{"formula": "SiH3N(CH3)2 adsorbed on Si-terminated tetragonal MoSi2(112) precovered with 3.6 (Cp) per nm²", "case": "1.65 nm² cell", "xc": "RPBE//rev-vdW-DF2", "remark": "the same calculation in rev-vdW-DF2 missed its lab check on clean surfaces; the search may have missed a lower arrangement of the layer", "adsorption energy (negative values indicate binding) [eV]": 0.36}